Simulation summary

LaNiSb in P63/mmc, (11-20) surface plane, thickness t = 10.9 Å
functional: r2SCAN+rVV10
surface energy: 1.36 J/m²

GaAlS3 in Pnma, (0 1 0) surface plane, thickness t = 3.6 Å
functional: r2SCAN meta-GGA
surface energy: 0.31 J/m²

HfNb2P in Cmcm, (0 1 0) surface plane, thickness t = 14.7 Å
functional: HSE06 hybrid DFT
remark: doubtful: it includes the strain energy of another functional's geometry
surface energy: 2.47 J/m²

Ti3InS6 in R-3, (11-20) surface plane, thickness t = 8.7 Å
functional: rev-vdW-DF2
remark: doubtful: it includes the strain energy of another functional's geometry
surface energy: 0.55 J/m²

CdZn4Se4Te in Imm2, (0 1 0) surface plane, thickness t = 8.2 Å
functional: PET-MAD-S 1.6 (machine-learned potential)
surface energy: 0.38 J/m²

Rb2OsCl4Br2 in I4/mmm, (1 0 0) surface plane, thickness t = 10.7 Å
functional: DFT (PBEsol)
surface energy: 0.11 J/m²

Hf2Pd3Ag in P4mm, (1 1 0) surface plane, thickness t = 4.8 Å
functional: PET-OMat-S (machine-learned potential)
surface energy: 1.41 J/m²

NiF3 in R-3, (11-20) surface plane, thickness t = 4.8 Å
functional: MS0
remark: doubtful: it includes the strain energy of another functional's geometry
surface energy: 0.67 J/m²

In4GaAs2Sb3 in Imm2, (100) surface, 6.7 Å film
functional: DFT-LDA
remark: doubtful: it includes the strain energy of another functional's geometry
surface energy: 0.57 J/m²

Mg2CdO3 in Cc, (010) surface, 10.1 Å film
functional: HSE06 hybrid DFT
surface energy: 1.13 J/m²

PdAuAgIn in I-4m2, (1 0 0) surface plane, thickness t = 4.2 Å
functional: DFT (PBEsol)
surface energy: 1.15 J/m²

TaNbSn in I4mm, (110) surface, 12.4 Å film
functional: r2SCAN+SOC
surface energy: 1.69 J/m²

BaPbF6 in R-3, (11-20) surface plane, thickness t = 7.4 Å
functional: PET-MAD-S 1.6 (machine-learned potential)
surface energy: 0.27 J/m²

Pb4SnS2Se3 in R-3m, (11-20) surface plane, thickness t = 4.2 Å
functional: r2SCAN meta-GGA
surface energy: 0.20 J/m²

K2ZnF4 in I4/mmm, (1 0 0) surface plane, thickness t = 10.2 Å
functional: HSE06 hybrid DFT
surface energy: 0.35 J/m²

In3Ga2As3Sb2 in Imm2, (0 1 0) surface plane, thickness t = 6.5 Å
functional: r2SCAN meta-GGA
surface energy: 0.57 J/m²

ordered Ta0.5Nb0.5Mo in Cmm2, (0 1 0) surface plane, thickness t = 6.9 Å
functional: MACE-MPA-0 (machine-learned potential)
surface energy: 2.54 J/m²

In4GaPAs4 in Cm, (010) surface, 6.3 Å film
functional: DFT (PBEsol)
surface energy: 0.62 J/m²

MgCd2Hg2Te5 in R3m, (11-20) surface, 6.9 Å film
functional: r2SCAN meta-GGA
surface energy: 0.26 J/m²

Bi4SeTe5 in C2/m, (010) surface, 6.5 Å film
functional: r2SCAN meta-GGA
remark: doubtful: it includes the strain energy of another functional's geometry
surface energy: 0.41 J/m²

ZrTiCu in P4/nmm, (1 0 0) surface plane, thickness t = 7.6 Å
functional: r2SCAN meta-GGA
surface energy: 2.12 J/m²

Sr2GeO4 in Fddd, (0 1 0) surface plane, thickness t = 7.8 Å
functional: DFT (PBEsol)
surface energy: 1.01 J/m²

ordered Si0.5Ge0.5O2 in Cmmm, (0 1 0) surface plane, thickness t = 6.1 Å
functional: SevenNet-l3i5 (machine-learned potential)
surface energy: 0.81 J/m²

Rh2Ni in P-3m1, (10-10) surface plane, thickness t = 4.6 Å
functional: HSE06 hybrid DFT
remark: doubtful: it includes the strain energy of another functional's geometry
surface energy: 2.10 J/m²

TaNbN in P21/m, (0 1 0) surface plane, thickness t = 9.3 Å
functional: PET-OMAD-S (machine-learned potential)
surface energy: 2.79 J/m²

V in Fd-3m, (0 0 1) surface plane, thickness t = 4.6 Å
functional: vdW-DF
remark: doubtful: it includes the strain energy of another functional's geometry
surface energy: 2.71 J/m²
experimental value: V (bcc, Im-3m): mean surface energy = 2.5 J/m²

GaO in Immm, (100) surface, 9.8 Å film
functional: HSE06 hybrid DFT
surface energy: 1.02 J/m²

Pd2Au2Al in I4/mmm, (0 0 1) surface plane, thickness t = 9.0 Å
functional: HISS
remark: doubtful: it includes the strain energy of another functional's geometry
surface energy: 0.96 J/m²

GeSc2Te4 in I-4m2, (1 0 0) surface plane, thickness t = 8.7 Å
functional: DFT (PBEsol)
surface energy: 0.36 J/m²

BaCdBiF in P4/nmm, (1 0 0) surface plane, thickness t = 9.3 Å
functional: r2SCAN meta-GGA
surface energy: 0.50 J/m²

Cs2GeI4 in I4/mmm, (100) surface, 14.5 Å film
functional: r2SCAN meta-GGA
surface energy: 0.15 J/m²

ZnSi2O5 in Cmcm, (0 0 1) surface plane, thickness t = 4.9 Å
functional: DFT-LDA
remark: doubtful: it includes the strain energy of another functional's geometry
surface energy: 1.23 J/m²